1. cubic Ge (Fd-3m), vanadium at a substitutional germanium site at the extrinsic stacking fault on the (111) plane, defect charge of +1: PBEsol on rescaled r²SCAN geometries (VASP) (remark: not checked against measurements; the charge may not stay on the guest) segregation energy (on the site nearest the fault plane, negative if bound) -0.009 eV, segregation energy (on the lowest site near the fault, negative if bound) -0.030 eV
2. NH2/NH-terminated amorphous Si3N4 after structural rearrangement, recoil ejection of Si from the surface, Si atom 3.29 Å below the topmost atom, with 4 Si-N bonds to the surface, recoil along the outward surface normal, 1.16 nm² cell, 0 K: r²SCAN+rVV10 on r²SCAN geometries (remark: not checked against measurements; a learned potential made the glass) frozen-atom removal energy (to take neutral Si far away with every atom frozen) 14.93 eV